Computed values

Formula & System & Functional & Remark & Lowest of the three Cl vibrational frequencies with host atoms fixed [cm^-1] & Vibrational wavenumber of Cl in the frozen host (intermediate of three modes) [cm^-1] & Vibration frequency of the stiffest of the three chlorine modes in a static host [cm^-1] \\
\hline
one additional Cl atom incorporated in an amorphous TiSi matrix & single periodic cell, energetically preferred site, surrounded by Ti at 2.40, 2.43, 2.44, 2.51, 2.70 Å & DFT-r2SCAN & a most stable site has a host atom moved to another place, and a lower one may have been missed; a learned potential made the glass & 260 & 274 & 299 \\